Calculated properties

Task: estimate the r²SCAN result for tetragonal TiCuZn (space group P4mm) (in the TiRhZn lattice).
Answer: D(E) averaged from about 0.2 eV below to about 0.2 eV above EF 0.644 states/eV per atom, spin polarization ratio near the Fermi energy 21.97 %, highest spin magnetic moment among all atomic sites 0.762 μ_B, polarization-averaged intraband plasma energy 4.324 eV, basal-plane Drude plasma energy ħω_p 4.516 eV and c-axis Drude plasma frequency 3.909 eV

Task: estimate the optB88-vdW result for cubic Cs2KYCl6 (space group Fm-3m).
Answer: E_f -2.49 eV per atom